Pd2AuZn6 (space group #189); MACE-MPA-0 (machine-learned potential); V/N 15 Å^3/atom